DFT results

| formula | method | remark | energy of the defect at the boundary minus that of the same defect in bulk CuAl₂ [eV] |
|---|---|---|---|
| diffusion of the pair of substitutional Si and a vacancy on Al sites along the Σ5 (310)[001] symmetric tilt grain boundary in θ-CuAl2 | RPBE | not checked against measurements | -0.96 |